[r²SCAN] monoclinic InAl3Sb2As2 in Cm, monoclinic: average Sb-site bond length (4 nearest neighbors) = 2.672 Å
[HSE06] CaSnSb2O8 in Cmmm: average Sb-site bond length (4 nearest neighbors) = 1.975 Å
[r²SCAN] monoclinic In2AlP2Sb in Cm, monoclinic: average Sb-site bond length (4 nearest neighbors) = 2.750 Å
[PBEsol] monoclinic HgSbOSe in C2, monoclinic: average Sb-site bond length (4 nearest neighbors) = 2.290 Å